Relaxed structures from a DFT study of these cases:
- RuO4 adsorbed on a full inhibitor layer of butanoic acid (bound by nPrCOOH → C4H7O2* + ½ H2; 5.6 per nm²) on bare TiN(100)
- the reaction [C4H6O2]H* + RuO4 → [C4H6O2]ORuO2(OH)* at a full inhibitor layer of butanoic acid (bound by nPrCOOH → C4H7O2* + ½ H2; 5.6 per nm²) on bare TiN(100)
- RuO4 adsorbed on a full inhibitor layer of butanoic acid (bound by nPrCOOH → C4H7O2* + ½ H2; 5.6 per nm²), less one molecule per cell, on bare TiN(100)

They can include metastable forms and reference structures, such as a clean host or a free molecule. Learned potentials proposed many of the starting structures, and made any amorphous part.

A slab (C40H70N80O24RuTi80), relaxed in r2SCAN+rVV10 with the first 80 atoms held:
295
Lattice="13.3585 0 0 0 13.3585 0 0 0 27.5" pbc="T T F"
N 0 0 6
N 6.679 0 6
Ti 4.676 0.668 6
Ti 11.355 0.668 6
N 2.672 1.336 6
N 9.351 1.336 6
Ti 0.668 2.004 6
Ti 7.347 2.004 6
N 5.343 2.672 6
N 12.023 2.672 6
Ti 3.34 3.34 6
Ti 10.019 3.34 6
N 1.336 4.008 6
N 8.015 4.008 6
Ti 6.011 4.676 6
Ti 12.691 4.676 6
N 4.008 5.343 6
N 10.687 5.343 6
Ti 2.004 6.011 6
Ti 8.683 6.011 6
N 0 6.679 6
N 6.679 6.679 6
Ti 4.676 7.347 6
Ti 11.355 7.347 6
N 2.672 8.015 6
N 9.351 8.015 6
Ti 0.668 8.683 6
Ti 7.347 8.683 6
N 5.343 9.351 6
N 12.023 9.351 6
Ti 3.34 10.019 6
Ti 10.019 10.019 6
N 1.336 10.687 6
N 8.015 10.687 6
Ti 6.011 11.355 6
Ti 12.691 11.355 6
N 4.008 12.023 6
N 10.687 12.023 6
Ti 2.004 12.691 6
Ti 8.683 12.691 6
Ti 0 0 8.112
Ti 6.679 0 8.112
N 4.676 0.668 8.112
N 11.355 0.668 8.112
Ti 2.672 1.336 8.112
Ti 9.351 1.336 8.112
N 0.668 2.004 8.112
N 7.347 2.004 8.112
Ti 5.343 2.672 8.112
Ti 12.023 2.672 8.112
N 3.34 3.34 8.112
N 10.019 3.34 8.112
Ti 1.336 4.008 8.112
Ti 8.015 4.008 8.112
N 6.011 4.676 8.112
N 12.691 4.676 8.112
Ti 4.008 5.343 8.112
Ti 10.687 5.343 8.112
N 2.004 6.011 8.112
N 8.683 6.011 8.112
Ti 0 6.679 8.112
Ti 6.679 6.679 8.112
N 4.676 7.347 8.112
N 11.355 7.347 8.112
Ti 2.672 8.015 8.112
Ti 9.351 8.015 8.112
N 0.668 8.683 8.112
N 7.347 8.683 8.112
Ti 5.343 9.351 8.112
Ti 12.023 9.351 8.112
N 3.34 10.019 8.112
N 10.019 10.019 8.112
Ti 1.336 10.687 8.112
Ti 8.015 10.687 8.112
N 6.011 11.355 8.112
N 12.691 11.355 8.112
Ti 4.008 12.023 8.112
Ti 10.687 12.023 8.112
N 2.004 12.691 8.112
N 8.683 12.691 8.112
Ti 4.672 0.663 10.214
Ti 11.355 0.67 10.223
Ti 0.669 2.009 10.225
Ti 7.342 1.997 10.214
Ti 3.339 3.343 10.214
Ti 10.017 3.339 10.216
Ti 6.01 4.673 10.237
Ti 12.698 4.687 10.22
Ti 2.005 6.017 10.228
Ti 8.682 6.006 10.23
Ti 4.686 7.335 10.228
Ti 11.348 7.352 10.227
Ti 0.67 8.688 10.221
Ti 7.35 8.684 10.234
Ti 3.342 10.017 10.208
Ti 10.015 10.021 10.243
Ti 6.014 11.345 10.221
Ti 12.686 11.354 10.225
N 4.004 12.021 10.247
Ti 1.993 12.699 10.215
Ti 8.693 12.685 10.224
N 6.681 13.351 10.249
N 13.354 0.004 10.258
N 2.67 1.338 10.254
N 9.349 1.335 10.253
N 5.341 2.67 10.251
N 12.025 2.677 10.252
N 1.337 4.012 10.253
N 8.011 4.003 10.259
N 4.008 5.342 10.265
N 10.689 5.344 10.256
N 0 6.689 10.263
N 6.684 6.675 10.266
N 2.677 8.014 10.252
N 9.348 8.016 10.267
N 5.345 9.344 10.259
N 12.02 9.352 10.26
N 1.336 10.691 10.253
N 8.017 10.687 10.27
N 10.69 12.022 10.266
N 3.337 3.339 12.235
N 10.018 3.337 12.243
N 3.343 10.021 12.233
N 4.682 0.631 12.265
N 11.344 0.703 12.292
N 7.318 1.981 12.279
N 12.72 4.7 12.275
N 1.994 6.048 12.298
N 8.698 5.972 12.29
N 4.695 7.314 12.295
N 11.331 7.335 12.283
N 0.699 8.704 12.298
N 7.335 8.705 12.305
N 5.979 11.336 12.289
N 12.708 11.334 12.289
N 1.989 12.724 12.273
N 8.709 12.704 12.295
Ti 13.356 0.019 12.382
Ti 2.663 1.34 12.375
Ti 9.348 1.339 12.365
N 0.671 2.012 12.352
Ti 5.338 2.66 12.361
Ti 12.024 2.679 12.36
Ti 1.336 4.019 12.367
Ti 8.008 3.981 12.382
N 6.008 4.66 12.371
Ti 4.006 5.331 12.394
Ti 10.686 5.331 12.365
Ti 0.009 6.708 12.388
Ti 6.688 6.662 12.385
Ti 2.679 8.024 12.363
Ti 9.343 8.021 12.39
Ti 5.339 9.347 12.376
Ti 12.03 9.356 12.376
N 10.014 10.023 12.373
Ti 1.344 10.694 12.368
Ti 8.014 10.7 12.403
Ti 4.002 12.018 12.358
Ti 10.697 12.03 12.398
Ti 6.673 13.348 12.357
O 5.033 2.42 14.326
O 1.677 10.899 14.346
O 6.756 13.044 14.346
O 3.022 1.438 14.359
O 9.182 1.636 14.364
O 11.934 3.027 14.357
O 8.184 3.644 14.393
O 1.617 4.204 14.352
O 10.914 5.025 14.37
O 3.64 5.169 14.425
O 7.066 6.755 14.397
O 13.133 7.022 14.417
O 9.073 7.759 14.383
O 3.014 8.138 14.357
O 12.131 9.027 14.362
O 5.025 9.132 14.396
O 7.766 11.04 14.407
O 3.685 11.893 14.357
O 11.058 12.197 14.384
O 13.06 13.201 14.367
C 4.091 1.82 14.923
C 11.576 4.094 14.929
C 4.084 8.488 14.945
C 2.652 11.446 14.945
C 8.709 2.643 14.969
C 2.567 4.775 14.972
C 8.146 7.105 14.953
C 12.456 7.954 14.952
C 7.144 11.998 14.954
C 12.084 12.661 14.969
H 4.684 7.019 16.228
H 12.789 5.055 16.282
H 9.298 6.049 16.312
H 11.281 6.886 16.283
C 11.932 7.761 16.347
C 4.263 1.543 16.383
H 6.37 1.697 16.383
C 11.99 4.308 16.351
C 2.315 5.069 16.424
H 7.014 5.063 16.427
H 2.041 6.132 16.418
C 8.403 6.681 16.373
C 4.245 8.016 16.357
H 5.875 11.258 16.403
C 2.573 11.575 16.433
C 6.772 11.888 16.399
H 4.251 0.453 16.497
C 8.833 2.692 16.469
H 10.576 11.122 16.545
C 12.139 12.589 16.467
H 9.723 0.747 16.62
H 11.298 8.614 16.589
H 2.116 12.555 16.636
H 0.025 2.693 16.666
H 5.57 3.206 16.698
H 9.704 3.325 16.67
H 1.425 4.513 16.721
H 2.158 9.502 16.749
H 0.746 10.505 16.679
H 6.458 12.872 16.749
H 11.588 0.106 16.832
H 3.254 7.847 16.779
H 12.172 10.479 16.793
H 3.586 11.631 16.839
H 13.168 12.745 16.792
H 3.357 1.881 16.896
C 5.542 2.141 16.94
H 7.979 3.243 16.861
H 11.174 4.812 16.879
H 8.705 7.566 16.944
H 6.124 8.9 16.901
H 11.728 2.283 17.001
C 7.273 5.927 17.043
H 8.035 10.259 17.013
C 11.526 11.321 17.046
H 8.053 0.808 17.109
C 12.464 3.084 17.111
H 4.362 5.269 17.088
H 6.386 6.559 17.058
C 1.759 10.463 17.08
C 8.997 1.352 17.169
H 0.23 6.667 17.174
H 8.768 11.838 17.173
C 5.102 8.857 17.287
H 4.727 9.883 17.289
C 7.833 11.292 17.313
C 3.423 4.841 17.443
C 12.984 7.539 17.427
H 0.309 8.39 17.45
H 3.592 3.771 17.558
O 1.288 0.817 17.947
C 5.714 1.933 18.435
H 8.523 4.888 18.488
C 7.626 5.513 18.464
C 9.406 1.51 18.628
C 12.665 3.417 18.582
C 1.741 10.531 18.598
C 11.342 11.41 18.552
H 5.725 0.873 18.696
H 10.439 1.848 18.723
H 0.081 4.177 18.713
H 2.791 6.476 18.729
C 5.072 8.325 18.715
H 6.645 2.381 18.786
C 3.03 5.412 18.798
H 11.656 6.498 18.792
H 5.343 7.269 18.761
C 12.347 7.346 18.796
C 7.405 11.374 18.771
H 10.658 12.221 18.813
H 6.815 4.946 18.927
H 6.421 10.926 18.924
H 4.895 2.387 18.998
H 11.745 3.814 19.023
H 1.233 9.664 19.028
H 10.926 10.485 18.958
H 2.751 10.573 19.011
H 1.216 11.419 18.951
H 8.774 2.238 19.141
H 7.821 6.387 19.092
H 11.783 8.233 19.094
H 4.072 8.423 19.142
H 12.286 11.606 19.065
H 7.333 12.415 19.095
H 9.316 0.568 19.17
H 12.961 2.54 19.158
H 2.159 4.89 19.196
O 3.509 13.161 19.278
H 5.761 8.873 19.359
H 8.116 10.869 19.428
Ru 2.12 0.785 19.451
H 3.832 5.291 19.528
H 13.101 7.156 19.561
O 2.594 2.379 19.848
O 1.085 0.148 20.646

A slab (C40H70N80O24RuTi80), relaxed in r2SCAN+rVV10 with the first 80 atoms held:
295
Lattice="13.3585 0 0 0 13.3585 0 0 0 27.5" pbc="T T F"
N 0 0 6
N 6.679 0 6
Ti 4.676 0.668 6
Ti 11.355 0.668 6
N 2.672 1.336 6
N 9.351 1.336 6
Ti 0.668 2.004 6
Ti 7.347 2.004 6
N 5.343 2.672 6
N 12.023 2.672 6
Ti 3.34 3.34 6
Ti 10.019 3.34 6
N 1.336 4.008 6
N 8.015 4.008 6
Ti 6.011 4.676 6
Ti 12.691 4.676 6
N 4.008 5.343 6
N 10.687 5.343 6
Ti 2.004 6.011 6
Ti 8.683 6.011 6
N 0 6.679 6
N 6.679 6.679 6
Ti 4.676 7.347 6
Ti 11.355 7.347 6
N 2.672 8.015 6
N 9.351 8.015 6
Ti 0.668 8.683 6
Ti 7.347 8.683 6
N 5.343 9.351 6
N 12.023 9.351 6
Ti 3.34 10.019 6
Ti 10.019 10.019 6
N 1.336 10.687 6
N 8.015 10.687 6
Ti 6.011 11.355 6
Ti 12.691 11.355 6
N 4.008 12.023 6
N 10.687 12.023 6
Ti 2.004 12.691 6
Ti 8.683 12.691 6
Ti 0 0 8.112
Ti 6.679 0 8.112
N 4.676 0.668 8.112
N 11.355 0.668 8.112
Ti 2.672 1.336 8.112
Ti 9.351 1.336 8.112
N 0.668 2.004 8.112
N 7.347 2.004 8.112
Ti 5.343 2.672 8.112
Ti 12.023 2.672 8.112
N 3.34 3.34 8.112
N 10.019 3.34 8.112
Ti 1.336 4.008 8.112
Ti 8.015 4.008 8.112
N 6.011 4.676 8.112
N 12.691 4.676 8.112
Ti 4.008 5.343 8.112
Ti 10.687 5.343 8.112
N 2.004 6.011 8.112
N 8.683 6.011 8.112
Ti 0 6.679 8.112
Ti 6.679 6.679 8.112
N 4.676 7.347 8.112
N 11.355 7.347 8.112
Ti 2.672 8.015 8.112
Ti 9.351 8.015 8.112
N 0.668 8.683 8.112
N 7.347 8.683 8.112
Ti 5.343 9.351 8.112
Ti 12.023 9.351 8.112
N 3.34 10.019 8.112
N 10.019 10.019 8.112
Ti 1.336 10.687 8.112
Ti 8.015 10.687 8.112
N 6.011 11.355 8.112
N 12.691 11.355 8.112
Ti 4.008 12.023 8.112
Ti 10.687 12.023 8.112
N 2.004 12.691 8.112
N 8.683 12.691 8.112
N 13.356 0.012 10.246
Ti 4.645 0.678 10.237
N 2.657 1.338 10.247
Ti 7.337 2.005 10.221
N 12.036 2.67 10.249
Ti 12.697 4.645 10.247
Ti 6.01 4.664 10.236
N 10.695 5.339 10.245
Ti 2.008 6.017 10.217
Ti 8.684 5.996 10.225
Ti 4.691 7.34 10.21
Ti 11.357 7.346 10.215
N 2.676 8.016 10.244
N 9.35 8.012 10.248
Ti 0.666 8.694 10.217
Ti 7.349 8.685 10.219
N 5.342 9.348 10.241
Ti 3.333 10.025 10.207
Ti 10.018 10.016 10.223
Ti 6.014 11.351 10.206
Ti 12.696 11.393 10.247
N 3.999 12.027 10.242
N 10.686 12.026 10.248
Ti 1.973 12.738 10.239
Ti 8.692 12.694 10.224
N 6.67 -0.001 10.25
Ti 11.396 0.683 10.253
N 9.356 1.336 10.258
Ti 0.657 1.997 10.279
N 5.335 2.668 10.26
Ti 3.32 3.3 10.254
Ti 10.061 3.323 10.252
N 1.341 4.01 10.269
N 8.027 3.996 10.271
N 4.01 5.331 10.254
N 0.001 6.676 10.26
N 6.688 6.671 10.259
N 12.026 9.365 10.257
N 1.334 10.702 10.264
N 8.014 10.689 10.261
N 3.342 10.019 12.222
N 1.995 12.691 12.226
N 4.636 0.647 12.311
N 11.31 0.646 12.268
N 7.327 1.984 12.269
N 0.685 2.068 12.295
N 3.329 3.299 12.281
N 10.098 3.329 12.3
N 12.713 4.674 12.341
Ti 10.687 5.342 12.346
N 8.691 5.982 12.272
N 2.006 6.055 12.272
N 4.7 7.318 12.274
N 11.343 7.357 12.266
Ti 2.675 8.016 12.344
N 0.702 8.712 12.281
N 7.327 8.707 12.286
Ti 5.332 9.328 12.34
N 10.009 10.003 12.317
N 5.975 11.338 12.267
N 12.7 11.377 12.321
Ti 4.035 12.018 12.338
N 8.68 12.703 12.288
Ti 9.357 1.334 12.36
Ti 5.316 2.642 12.376
Ti 7.989 3.99 12.385
Ti 1.379 4.066 12.395
N 6.025 4.665 12.362
Ti 4.054 5.362 12.353
Ti 0.002 6.716 12.361
Ti 6.713 6.671 12.385
Ti 9.353 8.039 12.355
Ti 12.025 9.339 12.359
Ti 1.351 10.704 12.378
Ti 7.972 10.696 12.384
Ti 10.659 12 12.358
Ti 6.681 13.354 12.35
Ti 13.282 0.039 12.95
Ti 2.535 1.249 12.862
Ti 12.063 2.697 12.899
O 1.295 0.451 14.261
O 12.479 1.402 14.25
O 3.777 5.208 14.316
O 9.052 7.917 14.323
O 2.998 8.159 14.349
O 12.277 9.075 14.342
O 5.006 9.163 14.336
O 3.737 11.937 14.307
O 6.772 13.074 14.329
O 9.215 1.649 14.362
O 8.246 3.673 14.369
O 1.721 4.33 14.387
O 10.687 5.498 14.361
O 7.093 6.825 14.413
O 13.303 7.081 14.384
O 1.752 10.904 14.43
O 7.779 11.072 14.424
O 10.579 11.878 14.364
O 5.436 2.499 14.476
O 3.379 1.657 14.601
O 11.881 3.661 14.754
O 12.699 12.334 14.835
C 8.798 2.691 14.949
C 2.776 4.749 14.945
C 8.128 7.315 14.947
C 12.933 8.159 14.928
C 3.999 8.681 14.926
C 2.704 11.55 14.947
C 7.435 12.175 14.935
C 4.506 1.945 15.11
C 11.359 4.743 15.122
C 11.567 11.881 15.157
Ru 0.219 1.108 15.813
H 10.701 9.356 16.04
O 1.231 2.403 16.265
H 0.362 9.442 16.343
H 9.389 10.433 16.314
H 8.982 12.394 16.301
C 7.903 12.552 16.312
H 2.659 13.06 16.329
H 7.733 0.264 16.404
H 4.689 0.399 16.443
C 8.973 2.782 16.435
C 2.907 4.692 16.436
C 8.334 7.208 16.431
H 1.76 7.353 16.396
C 13.294 8.437 16.356
C 3.956 8.772 16.422
C 2.721 11.968 16.394
C 4.591 1.486 16.545
H 10.983 2.081 16.544
H 5.038 4.575 16.54
H 7.561 5.218 16.549
H 4.442 6.184 16.549
H 11.755 6.245 16.529
C 11.341 11.347 16.549
C 11.494 5.183 16.559
H 9.405 7.051 16.573
H 5.506 10.208 16.62
H 2.722 3.655 16.725
H 9.179 3.826 16.671
H 3.129 9.448 16.66
C 10.379 10.172 16.687
H 9.81 0.833 16.756
H 3.645 7.807 16.821
H 8.133 8.204 16.846
H 6.047 8.565 16.762
H 3.727 11.754 16.776
H 7.99 2.599 16.877
H 2.07 5.24 16.872
H 12.36 8.525 16.92
H 0.682 11.729 16.913
H 3.588 1.643 16.955
C 10.028 1.865 17.021
H 0.093 4.422 16.988
C 4.239 5.193 16.953
H 10.487 5.163 16.989
H 0.397 6.454 16.978
C 0.862 7.437 17.007
H 12.308 11.094 16.978
C 7.514 6.142 17.132
H 6.464 6.436 17.128
C 5.244 9.244 17.054
H 10.998 12.203 17.145
O 12.841 0.4 17.173
H 6.602 1.525 17.264
C 1.651 11.484 17.342
H 12.186 3.342 17.426
C 12.455 4.397 17.43
H 7.508 10.763 17.445
C 5.645 1.976 17.517
H 5.779 3.057 17.457
H 1.691 10.4 17.454
C 7.304 11.834 17.513
H 6.214 11.948 17.511
C 10.318 9.724 18.145
H 9.692 8.84 18.278
C 1.197 7.805 18.447
C 10.131 2.01 18.531
C 4.276 5.209 18.473
H 1.863 8.668 18.51
H 11.314 9.48 18.526
H 9.053 5.671 18.595
C 7.988 5.915 18.561
C 5.136 9.327 18.568
H 1.721 13.225 18.623
C 1.794 12.138 18.708
H 10.318 3.047 18.818
H 9.922 10.51 18.79
C 7.865 12.404 18.809
H 8.957 12.385 18.808
H 7.561 0.084 18.939
H 10.949 1.403 18.923
C 5.267 1.572 18.938
H 4.064 4.22 18.884
C 12.467 4.916 18.861
H 5.247 5.527 18.856
H 3.524 5.892 18.875
H 12.725 5.975 18.906
H 4.353 10.029 18.871
H 5.174 0.485 19.024
H 9.206 1.7 19.024
H 7.451 5.092 19.038
H 1.683 6.978 18.967
H 0.294 8.055 19.011
H 4.885 8.353 18.997
H 6.072 9.658 19.022
H 4.304 2 19.225
H 7.842 6.809 19.175
H 2.759 11.896 19.166
H 11.486 4.806 19.33
H 1.007 11.81 19.389
H 13.187 4.368 19.472
H 6.012 1.903 19.664
H 7.516 11.843 19.679

A slab (C40H70N80O24RuTi80), relaxed in r2SCAN+rVV10 with the first 80 atoms held:
295
Lattice="13.3585 0 0 0 13.3585 0 0 0 27.5" pbc="T T F"
N 0 0 6
N 6.679 0 6
Ti 4.676 0.668 6
Ti 11.355 0.668 6
N 2.672 1.336 6
N 9.351 1.336 6
Ti 0.668 2.004 6
Ti 7.347 2.004 6
N 5.343 2.672 6
N 12.023 2.672 6
Ti 3.34 3.34 6
Ti 10.019 3.34 6
N 1.336 4.008 6
N 8.015 4.008 6
Ti 6.011 4.676 6
Ti 12.691 4.676 6
N 4.008 5.343 6
N 10.687 5.343 6
Ti 2.004 6.011 6
Ti 8.683 6.011 6
N 0 6.679 6
N 6.679 6.679 6
Ti 4.676 7.347 6
Ti 11.355 7.347 6
N 2.672 8.015 6
N 9.351 8.015 6
Ti 0.668 8.683 6
Ti 7.347 8.683 6
N 5.343 9.351 6
N 12.023 9.351 6
Ti 3.34 10.019 6
Ti 10.019 10.019 6
N 1.336 10.687 6
N 8.015 10.687 6
Ti 6.011 11.355 6
Ti 12.691 11.355 6
N 4.008 12.023 6
N 10.687 12.023 6
Ti 2.004 12.691 6
Ti 8.683 12.691 6
Ti 0 0 8.112
Ti 6.679 0 8.112
N 4.676 0.668 8.112
N 11.355 0.668 8.112
Ti 2.672 1.336 8.112
Ti 9.351 1.336 8.112
N 0.668 2.004 8.112
N 7.347 2.004 8.112
Ti 5.343 2.672 8.112
Ti 12.023 2.672 8.112
N 3.34 3.34 8.112
N 10.019 3.34 8.112
Ti 1.336 4.008 8.112
Ti 8.015 4.008 8.112
N 6.011 4.676 8.112
N 12.691 4.676 8.112
Ti 4.008 5.343 8.112
Ti 10.687 5.343 8.112
N 2.004 6.011 8.112
N 8.683 6.011 8.112
Ti 0 6.679 8.112
Ti 6.679 6.679 8.112
N 4.676 7.347 8.112
N 11.355 7.347 8.112
Ti 2.672 8.015 8.112
Ti 9.351 8.015 8.112
N 0.668 8.683 8.112
N 7.347 8.683 8.112
Ti 5.343 9.351 8.112
Ti 12.023 9.351 8.112
N 3.34 10.019 8.112
N 10.019 10.019 8.112
Ti 1.336 10.687 8.112
Ti 8.015 10.687 8.112
N 6.011 11.355 8.112
N 12.691 11.355 8.112
Ti 4.008 12.023 8.112
Ti 10.687 12.023 8.112
N 2.004 12.691 8.112
N 8.683 12.691 8.112
Ti 4.672 0.662 10.225
Ti 11.357 0.672 10.219
N 9.349 1.335 10.246
Ti 0.672 2.01 10.234
Ti 7.339 1.996 10.216
Ti 3.34 3.345 10.219
Ti 10.017 3.341 10.215
Ti 6.008 4.671 10.241
Ti 12.698 4.687 10.219
Ti 2.006 6.017 10.232
Ti 8.68 6.004 10.228
Ti 4.684 7.334 10.231
Ti 11.348 7.35 10.225
Ti 0.671 8.686 10.22
Ti 7.35 8.681 10.229
Ti 3.342 10.019 10.208
Ti 10.015 10.02 10.235
N 1.336 10.692 10.248
Ti 6.011 11.348 10.222
Ti 12.688 11.356 10.222
Ti 1.996 12.701 10.219
Ti 8.691 12.685 10.221
N 13.356 0.006 10.257
N 2.671 1.339 10.26
N 5.341 2.668 10.252
N 12.026 2.678 10.253
N 1.337 4.012 10.255
N 8.01 4.002 10.261
N 4.008 5.342 10.271
N 10.688 5.344 10.253
N 0 6.688 10.264
N 6.682 6.673 10.264
N 2.677 8.015 10.256
N 9.348 8.014 10.263
N 5.345 9.344 10.256
N 12.021 9.353 10.256
N 8.016 10.686 10.263
N 4.004 12.023 10.252
N 10.69 12.023 10.261
N 6.679 13.35 10.253
N 3.339 3.34 12.249
N 10.016 3.337 12.243
N 3.343 10.021 12.23
N 4.68 0.629 12.287
N 11.344 0.704 12.281
Ti 9.349 1.335 12.349
N 7.319 1.977 12.276
N 12.715 4.701 12.274
N 8.697 5.971 12.289
N 1.993 6.053 12.299
N 4.695 7.315 12.296
N 11.329 7.336 12.28
N 0.699 8.703 12.294
N 7.336 8.702 12.295
N 5.981 11.335 12.288
N 12.706 11.336 12.286
N 1.989 12.724 12.282
N 8.709 12.701 12.29
Ti 0 0.025 12.378
Ti 2.675 1.345 12.369
N 0.672 2.015 12.369
Ti 5.343 2.664 12.357
Ti 12.023 2.684 12.362
Ti 1.332 4.012 12.372
Ti 8.012 3.979 12.383
N 6.007 4.66 12.378
Ti 4.001 5.328 12.406
Ti 10.685 5.333 12.362
Ti 0.01 6.712 12.388
Ti 6.684 6.658 12.38
Ti 2.687 8.032 12.372
Ti 9.34 8.019 12.381
Ti 5.349 9.352 12.364
Ti 12.027 9.36 12.367
N 10.015 10.023 12.362
Ti 1.333 10.693 12.356
Ti 8.025 10.694 12.385
Ti 3.99 12.015 12.372
Ti 10.697 12.031 12.385
Ti 6.673 13.336 12.363
O 9.172 1.602 14.337
O 5.083 2.432 14.348
O 1.583 4.238 14.344
O 1.639 10.839 14.339
O 3.066 1.454 14.434
O 11.893 3.03 14.358
O 8.166 3.603 14.406
O 10.874 5.027 14.37
O 7.058 6.756 14.391
O 13.103 7.026 14.418
O 9.059 7.773 14.375
O 3.06 8.173 14.369
O 12.119 9.039 14.351
O 5.083 9.141 14.393
O 7.802 10.999 14.385
O 3.658 11.818 14.363
O 11.047 12.209 14.366
O 6.764 12.99 14.376
O 13.05 13.216 14.36
O 3.587 5.226 14.453
C 11.474 4.065 14.945
C 8.131 7.123 14.949
C 12.392 7.946 14.932
C 4.146 8.495 14.946
C 2.657 11.29 14.943
C 4.166 1.811 14.953
C 8.656 2.574 14.961
C 2.46 4.927 14.955
C 7.158 11.93 14.953
C 12.078 12.659 14.954
H 2.053 2.021 15.845
H 5.353 0.683 16.133
H 1.947 6.572 16.075
H 11.265 6.733 16.162
H 4.606 6.929 16.156
H 7.309 4.899 16.337
C 2.033 5.498 16.279
C 11.747 7.706 16.267
C 4.323 7.973 16.34
H 5.906 11.053 16.324
C 4.543 1.393 16.37
C 11.722 4.19 16.42
H 9.366 6.3 16.407
C 8.366 6.742 16.383
H 10.963 8.453 16.396
C 2.684 11.209 16.433
C 6.768 11.725 16.385
C 12.158 12.52 16.441
H 9.73 0.645 16.478
C 8.676 2.512 16.466
H 12.539 4.916 16.51
H 1.03 5.119 16.46
H 12.068 10.391 16.507
H 12.946 2.457 16.622
H 5.866 3.052 16.554
H 1.814 9.244 16.6
H 10.513 11.149 16.564
O 1.686 2.41 16.663
H 3.718 11.034 16.739
H 13.2 12.617 16.744
H 8.038 0.521 16.839
H 7.745 2.931 16.845
H 9.45 3.212 16.791
H 3.344 7.93 16.815
H 6.326 8.593 16.802
H 2.474 12.222 16.787
H 6.395 12.661 16.8
H 11.652 0.03 16.879
H 10.856 4.682 16.876
H 6.363 6.223 16.939
H 8.092 10.124 16.947
H 0.7 10.555 16.854
C 11.53 11.231 16.95
C 8.925 1.125 17.037
H 11.267 2.189 17.017
C 7.357 5.782 16.976
H 8.448 7.665 16.971
O 3.629 0.639 17.116
C 12.088 2.899 17.124
C 1.717 10.229 17.068
C 5.156 2.522 17.19
H 8.756 11.722 17.177
H 3.923 5.489 17.346
H 0.158 7.026 17.29
C 5.333 8.637 17.255
C 7.843 11.133 17.285
H 4.376 3.238 17.444
H 5.088 9.695 17.355
C 2.873 5.25 17.525
C 12.669 7.685 17.481
H 13.079 8.683 17.641
H 2.82 4.191 17.762
H 6.513 1.191 18.225
Ru 2.181 1.371 18.156
O 1.039 0.129 18.403
H 8.675 4.875 18.448
C 7.725 5.417 18.407
C 9.235 1.139 18.528
C 5.795 1.979 18.458
C 11.556 11.147 18.467
C 12.409 3.131 18.592
H 11.576 6.199 18.629
H 5.413 6.928 18.613
H 2.316 7.1 18.55
C 5.326 8.014 18.648
C 1.942 10.157 18.572
H 10.2 1.606 18.731
H 13.29 3.772 18.697
C 2.339 6.02 18.725
C 11.927 7.229 18.73
C 7.413 11.144 18.745
H 2.968 9.854 18.8
H 11.118 10.212 18.822
H 12.577 11.212 18.85
H 9.272 0.125 18.93
H 6.964 4.787 18.869
H 11.053 7.858 18.919
H 6.48 10.599 18.896
H 10.994 11.971 18.915
H 6.322 2.763 19.004
H 1.319 5.705 18.959
H 7.833 6.31 19.027
H 1.779 11.136 19.027
H 5.045 1.562 19.127
H 8.481 1.69 19.093
H 12.624 2.192 19.104
H 11.582 3.618 19.12
H 1.271 9.443 19.054
H 7.246 12.168 19.091
H 4.395 8.242 19.171
H 6.148 8.393 19.257
O 2.795 2.342 19.404
H 8.174 10.697 19.387
H 2.949 5.832 19.609
H 12.568 7.276 19.612
